## SiO2/Si(110), Si atom (bonded to 3 Si at 2.36 to 2.41 Å; 2.1 Å from the defect's centre; 3.2 Å into the Si from the interface) at a Si vacancy (charge -2; 4.8 Å into the Si from the interface) in a stack
r²SCAN ΔSCF on HSE06 geometries results
remark: atoms' shifts narrowly missed their lab check; one small model of the interface; the frozen core made Si's shifts 12% too large in test molecules
Si 2p binding energy shift with respect to the same atom without the defect: -1.05 eV